Calculated properties

tetragonal Mn2IrGa [P4/mmm], Ge_Ga center, 1/8 substitution
functional: PBEsol+DMFT
remark: not the ground state
largest lasting magnetic moment of any d shell in the paramagnetic regime: 2.934 μB
maximum short-time (τ = 0) d-shell moment: 3.239 μB

orthorhombic BaSc2Te4 [Cmcm]
functional: r2SCAN
calculated largest eigenvalue gap in the neighborhood of the Fermi level: 0.470 eV
calculated HOMO-LUMO energy gap ΔEHL: 0.470 eV

hexagonal PdCoGe [P-62m], Mn_Co center, 1/9 substitution
functional: r2SCAN
remark: not the ground state
largest on-site spin moment: 4.139 μB

TiIrGe [P-6m2], Ga substituting for Ge, 1 in 12
functional: mBEEF
remark: doubtful: it includes the strain energy of another functional's geometry
ΔE_sub: 0.0 eV